Calculated properties

reaction Rh(acac)(CO)2* → Rh(acac)(CO)* + CO* on Rh(211) precovered with 7.3 CO per nm², 1.78 nm² cell, acac: acetylacetonate
functional: RPBE//rev-vdW-DF2
remark: the reactant is unbound in this method, so this means little
transition-state energy relative to the adsorbed reactant: 0.07 eV

gaseous RhF, name: rhodium monofluoride
functional: G0W0@ωB97X-D3(BJ)//ωB97X-D3(BJ)
remark: not checked against measurements
vertical ionization energy from occupied level 7 (counted from the HOMO, degenerate levels as one): 12.1 eV
vertical ionization energy from occupied level 8 (counted from the HOMO, degenerate levels as one): 12.7 eV
vertical ionization energy from occupied level 9 (counted from the HOMO, degenerate levels as one): 13.1 eV
vertical ionization energy from occupied level 10 (counted from the HOMO, degenerate levels as one): 14.1 eV
vertical ionization energy from occupied level 11 (counted from the HOMO, degenerate levels as one): 33.2 eV

orthorhombic hafnia (Pca2₁), carbon substitutional on oxygen, on the O site with 4 Hf neighbours at a mean 2.18 Å, net spin 0 μB at charge +4 and 1 μB at charge +3, in a metastable form at charge +4
functional: HISS
remark: it has rearranged away from the named sites; this method missed its lab check
(4+/3+) transition level above the valence band: 2.95 eV
(4+/3+) transition level below the conduction band: 4.02 eV

OH⁻-mediated Si–Ge bond scission in the SiGe model cluster SiH₂(GeH₃)-GeH₃ in water, 4 further explicit waters, etchant at 1 mol/L, associative path
functional: LC-ωPBE-D3(BJ)/SMD//B3LYP-D4
remark: this method missed its lab check; ωB97M-V's barriers for Ge and SiGe are far above those from measured etch rates
Gibbs free energy barrier at 25 °C (largest rise from the reactants or any preceding minimum): 56.2 kJ/mol
base-10 logarithm of the per-bond Eyring rate in s⁻¹ at 25 °C and an etchant concentration of 1 mol L⁻¹: 2.9

Co(tmeda)Cl₂ + Cl → Co(CH₃N(CH₂)CH₂CH₂N(CH₃)CH₃)Cl₂ + HCl in the gas phase, tmeda: tetramethylethylenediamine
functional: ωB97X-D3(BJ)
length of the new chlorine–hydrogen bond in the second reaction product: 1.28 angstrom
Mayer bond order (MBO) of the newly formed Cl–H bond in the second product: 0.99
Hirshfeld atomic charge of Cl in the second reaction product: -0.13 e

N DB with three Ga back bonds near the Al₂SiO₅/(0001) GaN interface, 1.1 Å into the GaN from interface 2, the N face, (000-1), of GaN against Al2SiO5, total charge 0, reaction: N-H + H′2 → N-H′ + HH′
functional: DFT-HSE06
remark: one path at one site in one model; not checked against measurements
E(initial) w.r.t. isolated passivated site (q = 0) + gas-phase H₂: 1.19 eV
transition-state energy ETS referenced to the isolated neutral passivated dangling bond and H₂(g): 2.75 eV
energy of the final state with respect to the neutral passivated site alone and a free H₂ molecule: 1.19 eV

aqueous [Ni(C2H8N2)3]²⁺, octahedral, triplet, ligand bound by 6 amine N; ligand, in any protonation state: ethylenediamine
functional: B3LYP-D4/C-PCM with 12 explicit outer waters
mean nickel–amine nitrogen bond length: 2.147 angstrom
nHB donated to outer-shell waters: 3
number of hydrogen bonds donated to the solute by outer-shell water molecules: 0.00

α-aluminum oxide (R-3c), gallium–zinc complex (Ga_{Al}–Zn_{Al}), charge 0, spin 1/2, about C1 symmetry, nucleus: Al with 6 O at 1.83 to 1.98 Å, 1.88 Å from the atom with the most spin
functional: DD-PBE0 on HSE06 geometries
remark: HSE06, which gave the structure, may spread the hole too far; the isotropic part lacks core polarization
isotropic hyperfine parameter a for ²⁷Al: -23.5 MHz
²⁷Al anisotropic hyperfine constant b (A∥ = a + 2b): 1.24 MHz

surface reaction Si₂H₆* + F* → SiH₃SiH₂* + HF* on an Si/Ti-terminated C54-TiSi₂(131) slab in the a < b < c axis setting
functional: rev-vdW-DF2
remark: this method missed its lab check
activation barrier with respect to the separately adsorbed reactants: 2.10 eV

bare W(110), ordered monolayer of the carboxylic acid C8H8O2 (R-COOH → RCOO* + ½ H2, R = benzyl), 4.72 molecules per nm², 2 per cell
functional: rev-vdW-DF2
remark: this kind of calculation missed its lab check; such tilts were far too large; a carboxylate has bent over, and binds through its carbon too
average angle between the molecular tails and the surface normal: 37 °

threefold-coordinated As with a dangling bond (bonded to one Al, one Ga and one In) near the interface of Al₂O₃ on As-terminated (001) In₀.₅Ga₀.₅As, 1.0 Å into the In0.5Ga0.5As from interface 2, the lower As-terminated (001) face of In0.5Ga0.5As against Al2O3, total charge 0, reaction: As-H + NH3 → As-NH2 + H2
functional: DFT-r2SCAN
remark: one path at one site in one model; only H's modes are counted, with one too many at the saddle; not checked against measurements
zero-point energy of the transition state minus that of the reactant state, with hydrogen: -0.071 eV
forward-barrier shift from zero-point motion with deuterium: -0.050 eV
zero-point shift of the backward barrier, protium: 0.076 eV
zero-point vibrational energy correction to the reverse activation barrier, deuterium isotope: 0.054 eV
ΔZPE of reaction for H: -0.147 eV
ZPE correction to ΔE_rxn with D in place of H: -0.104 eV

[Hf(C₄H₃O₆)(H₂O)₅]+ in aqueous media, dodecahedral, singlet, ligand bound by 1 alcohol O and 2 carboxyl O, protonated at alcohol O; ligand, in any protonation state: L-tartrate
functional: B3LYP-D4/C-PCM with no outer waters
harmonic wavenumber of the highest-frequency mode: 3828 cm^-1

β-Si₃N₄(0001) (OH: 6.0 nm⁻², NH: 6.0 nm⁻²), band of the O-H stretch of hydrogen-bonded OH bonded to Si (2 modes per cell) at the reacting site before the step O-H* + SiMe3(NMe2) → O-SiMe3* + HNMe2, 1.5 nm² cell
functional: rev-vdW-DF2
average length of the stretching bonds: 0.984 angstrom

orthorhombic silicon carbodiimide nitride (Aea2), iron substitutional on carbon
functional: DFT-r2SCAN
remark: this charge state isn't settled
dNN(Fe–N) at q = -2: 1.68 angstrom
off-center distance of the Fe dopant, charge state -2: 1.23 angstrom

α-quartz silica, phosphorus–tin complex (P_{Si}–Sn_{Si}), net spin 1 μB at charge 0 and 0 μB at charge -1, in a metastable form at charge 0
functional: DFT-HSE06
remark: one vibration describes it poorly; such values missed their lab check
SHR in charge state 0, from the geometry of charge state -1: 54
energy of the effective phonon mode at charge 0, 1D configuration coordinate for the 0/-1 transition: 26 meV
SHR in charge state -1, from the geometry of charge state 0: 63
energy of the effective phonon mode at charge -1, 1D configuration coordinate for the 0/-1 transition: 24 meV
luminescence band width at 0 K for capture of an electron by the defect with charge 0: 0.54 eV
full width at half maximum of the emission band at 0 K for hole capture at charge -1: 0.53 eV

slab of Ge(100)-(2×1) with one OH and one H bonded to every dimer, OH lining one side of the row and H the other, etch step (*Ge)2(*GeH)Ge(OH) + H2O(g) → (*Ge)2Ge(OH)2 + *GeH2 (H2O breaking the Ge-Ge dimer bond), at the Ge that starts bonded to O at 1.80, Ge at 2.44, Ge at 2.45 and Ge at 2.51 Å, whose 2.51 Å bond breaks, 1.28 nm² cell
functional: RPBE//r2SCAN+rVV10
remark: r2SCAN+rVV10 missed its lab check on barriers
Ea (from the adsorbed state): 1.34 eV
E(TS) − E(separated reactants): 1.04 eV
backward activation energy Ea,b: 0.63 eV